{"formula": "Mn4Rh8Ga3Ge", "sg": "R-3m", "xc": "r2SCAN with spin–orbit coupling", "magnetic anisotropy constant [MJ/m³]": 0.030, "magnetic anisotropy energy [meV per magnetic atom]": 0.010}
{"formula": "Na3ScPu2Se6", "sg": "C2/m", "xc": "r2SCAN+rVV10 shifted to the HSE06 gap", "refractive index at long wavelengths": 2.32, "electronic permittivity": 5.41, "refractive index at 589 nm": 2.46, "birefringence at long wavelengths": 0.232, "birefringence at 589 nm": 0.324, "onset of direct absorption at 1 per μm [eV]": 2.82}
{"formula": "CdSO4·H2O", "sg": "P2_1/c, monoclinic", "case": "at T = 300 K", "xc": "r²SCAN", "median free path (heat carriers) [nm]": 18}
{"formula": "FeAl2B2", "sg": "P4/mbm", "xc": "r2SCAN with spin–orbit coupling", "orbital moments (spins along a, Fe) [μB]": 0.015}
{"formula": "c-BN (110) on trigonal GeO2 (10-11)", "xc": "r2SCAN+rVV10", "work of separation [J/m²]": 1.01, "interface dipole [eV]": -0.10}
{"formula": "cubic gadolinium(III) oxide", "case": "Gd 3d5/2 XPS peak", "xc": "HSE06", "binding energy from the valence band top [eV]": 1179.36}
{"formula": "AlAu2U", "sg": "Pnma, orthorhombic", "xc": "r²SCAN", "mean Bader basin volume (U) [Å³]": 21.9, "mean Bader basin volume (Au) [Å³]": 25.7, "mean Bader basin volume (Al) [Å³]": 9.2}
{"formula": "IrFe5Ti6", "sg": "Immm, orthorhombic", "xc": "r²SCAN", "field gradient Vzz (Ir) [×10²¹ V/m²]": 2.05, "field gradient's asymmetry (Ir)": 0.60, "quadrupole coupling size (Ir) [MHz]": 40.4, "highest NQR line (Ir) [MHz]": 21.4}
{"formula": "MnBa2Te2F2", "sg": "P-4m2, tetragonal", "xc": "r2SCAN with spin–orbit coupling", "orbital moments (spins along c, Mn) [μB]": 0.031, "orbital moments (spins along a, Mn) [μB]": 0.030}
{"formula": "AlAuSe2", "sg": "I-42m, tetragonal", "case": "197Au Mössbauer parameters", "xc": "r2SCAN+rVV10", "quadrupole splitting (Au) [mm/s]": -5.65, "field gradient Vzz (Au) [×10²¹ V/m²]": -50.2, "field gradient's asymmetry (Au)": 0.61}
{"formula": "RuCo6Sc12", "sg": "Im-3, cubic", "xc": "r²SCAN", "mean spins by Hirshfeld partitioning (Co) [μB]": 0.77}
{"formula": "Mn3CrTe4", "sg": "P-3m1", "xc": "r2SCAN with spin–orbit coupling", "orbital moments (spins along c, Cr) [μB]": 0.015, "orbital moments (spins along a, Cr) [μB]": 0.035}
{"formula": "PbMn3P3O12", "sg": "Imma, orthorhombic", "xc": "r2SCAN+U shifted to the HSE06 gap", "direct absorption at 589 nm [per μm]": 14}
{"formula": "Ruddlesden–Popper FeSr2O3F", "xc": "r2SCAN with spin–orbit coupling", "magnetic anisotropy constant [MJ/m³]": -0.22, "magnetic anisotropy energy [meV per magnetic atom]": -0.13}
{"formula": "AgCuOsCl6", "sg": "P-31c", "xc": "r²SCAN", "field gradient Vzz (Os) [×10²¹ V/m²]": 1.57, "field gradient's asymmetry (Os)": 0.00, "quadrupole coupling size (Os) [MHz]": 32.7, "highest NQR line (Os) [MHz]": 16.4}
{"formula": "SrCaAl", "sg": "Pnma", "xc": "r²SCAN", "Curie Weiss temperature [K]": 33}
{"formula": "double perovskite TaInSr2O6", "case": "nickel on the tantalum site (Ni_{Ta})", "xc": "r2SCAN with HSE06 band edges", "remark": "further charges may be stable", "zero phonon line (electron capture at charge -1) [eV]": 3.03, "relaxation energy (electron capture at charge -1) [eV]": 0.89, "mean phonon energy (electron capture at charge -1) [meV]": 68, "lower bound on the Huang Rhys factor (electron capture at charge -1)": 13.2, "classical barrier to nonradiative capture (electron capture at charge -1) [eV]": 1.28, "emission peak if radiative (electron capture at charge -1) [eV]": 2.14}
{"formula": "Ti7Zr5O24", "sg": "Pc, monoclinic", "case": "interstitial oxygen (O_{i}), at the defect's most favorable μ limit", "xc": "r2SCAN with HSE06 band edges", "formation energy with Fermi level at valence band top (charge +4) [eV]": -0.92, "formation energy with Fermi level at valence band top (charge +3) [eV]": -0.32, "formation energy with Fermi level at valence band top (charge +2) [eV]": 0.34}
{"formula": "OsBr2F2", "sg": "Cmmm, orthorhombic", "xc": "r2SCAN+rVV10", "field gradient Vzz (Os) [×10²¹ V/m²]": 4.39, "field gradient's asymmetry (Os)": 0.87, "quadrupole coupling size (Os) [MHz]": 91.4, "highest NQR line (Os) [MHz]": 51.2}
{"formula": "Ga2BaSe4", "sg": "I422, tetragonal", "xc": "r2SCAN+rVV10", "rms displacement at 298 K (Ba, c) [Å]": 0.139, "rms displacement at 298 K (Ba, perpendicular to c) [Å]": 0.107, "rms displacement at 298 K (Ga, c) [Å]": 0.092, "rms displacement at 298 K (Ga, perpendicular to c) [Å]": 0.119, "rms displacement at 298 K (Se, c) [Å]": 0.109, "rms displacement at 298 K (Se, perpendicular to c) [Å]": 0.116}
{"formula": "Pt2Pd7Fe2", "sg": "P-1, triclinic", "xc": "r²SCAN", "field gradient Vzz (Pt) [×10²¹ V/m²]": 4.60, "field gradient's asymmetry (Pt)": 0.60}
{"formula": "monoclinic HfO2", "sg": "P21/c", "case": "Nb on Hf's site next to interstitial O", "xc": "r²SCAN", "transition level above valence band (-1/-2) [eV]": 3.61}
{"formula": "Bi2Sr2Ba2S", "sg": "I4/mmm, tetragonal", "case": "electrons as charge carriers", "xc": "HSE06 with spin–orbit coupling", "Seebeck coefficient at 600 K (doping 1e+18 per cm³) [μV/K]": -433, "Seebeck coefficient at 600 K (doping 1e+19 per cm³) [μV/K]": -249, "Seebeck coefficient at 600 K (doping 1e+20 per cm³) [μV/K]": -106}
{"formula": "MnCo2O6", "sg": "C2/m, monoclinic", "xc": "r2SCAN+U+rVV10", "energy above hull [meV/atom]": 163, "density [g/cm³]": 4.91}
{"formula": "Na8SnSb4", "sg": "Fd-3m", "xc": "r2SCAN+rVV10 and r2SCAN", "hole polaron mass [m_e]": 2.2}
{"formula": "lithium niobate-type LiTaO3 (11−20)/Rh (111) interface", "xc": "r2SCAN+rVV10 with HSE06 band edges", "electron barrier [eV]": 1.86}
{"formula": "stannite-type InZn2CuSe4", "case": "lithium on the zinc site (Li_{Zn})", "xc": "HSE06", "transition level above valence band (0/-1) [eV]": 0.06, "transition level below conduction band (0/-1) [eV]": 1.37}
{"formula": "UO3", "sg": "Pm-3m", "case": "W on U's site, in equilibrium with the phases into which the crystal would decompose", "xc": "r2SCAN with HSE06 band edges", "remark": "further charges may be stable; The perfect crystal gains by a distortion that a defect or a carrier set off in another calculation, so it is probably unstable at 0 K, and these numbers are for the undistorted form", "formation energy with Fermi level at valence band top (charge +3) [eV]": -2.45, "formation energy with Fermi level at valence band top (charge +2) [eV]": -1.47, "formation energy with Fermi level at valence band top (charge +1) [eV]": -0.52, "formation energy with Fermi level at valence band top (charge 0) [eV]": 0.74}
{"formula": "Ag2GeSiTe4", "sg": "Fmm2", "xc": "r2SCAN+rVV10 shifted to the HSE06 gap", "refractive index at 589 nm": 2.94}
{"formula": "CrAu2FeS4", "sg": "P-3m1, trigonal", "case": "197Au Mössbauer parameters", "xc": "r²SCAN", "quadrupole splitting (Au) [mm/s]": -4.83, "field gradient Vzz (Au) [×10²¹ V/m²]": -45.5, "field gradient's asymmetry (Au)": 0.01}
{"formula": "ZnNiPr", "sg": "P-62m, hexagonal", "case": "neutral zinc vacancy (V_{Zn}), Zn-rich conditions", "xc": "r²SCAN", "remark": "ends as Ni on Zn's site, 2.9 Å from a vacancy of Ni", "change of net moment without 4f moments [μB]": 0.0}
{"formula": "Péligot's salt (KCrO3Cl)", "case": "valence-band holes", "xc": "HSE06 with spin–orbit coupling", "remark": "The holes are so heavy that they may hop rather than move in bands, which the calculation assumes", "Seebeck coefficient at 300 K (doping 1e+18 per cm³) [μV/K]": 826, "Seebeck coefficient at 300 K (doping 1e+19 per cm³) [μV/K]": 628, "Seebeck coefficient at 300 K (doping 1e+20 per cm³) [μV/K]": 429, "Seebeck coefficient at 300 K (doping 1e+21 per cm³) [μV/K]": 228}